DFT results

In experiments on MnS (α, Fm-3m), the ordered moment is 5 μB (for Mn, 4.2 K).
Q: What does LDA give for MnS (space group P4_2/mnm, No. 136)?
A: The largest spin moment on one atom is 3.629 μB.

Q: What does LDA give for KNiRhCl6 (space group P312, No. 149)?
A: The largest spin moment on one atom is 1.399 μB.

Q: What does PBEsol+SOC give for SrVO3 (space group P2_1/m, No. 11)?
A: The largest spin moment on one atom is 0.963 μB and the largest orbital moment on one atom, in size is 0.024 μB.

Task: estimate the LDA result for thortveitite-type Mn2P2O7 (space group C2/m, No. 12).
Answer: largest spin moment on one atom 4.581 μB

Q: What does r²SCAN give for TaNbCo4 (space group P-3m1, No. 164) (remark: doubtful: two programs disagree under PBEsol)?
A: The largest spin moment on one atom is 1.768 μB.

Task: estimate the mBEEF result for Cr2TiNbN4 (space group Cm, No. 8) (remark: doubtful: the cell's symmetry or starting geometry may have kept it from a lower structure).
Answer: largest spin moment on one atom 2.652 μB

Task: estimate the WC result for FeVP2O8F2 (space group P-1, No. 2).
Answer: largest spin moment on one atom 4.028 μB

Measurements on unstrained BiFeO3 (R3c) find an ordered moment of 3.75 μB (for Fe).
Task: estimate the GGA-PBEsol result for R-phase BiFeO3 (+6.75% shear strain between [1-100] and [0001]).
Answer: largest spin moment on one atom 3.597 μB, energy relative to the unstrained cell 6.077 meV/atom and shear stress 2.260 GPa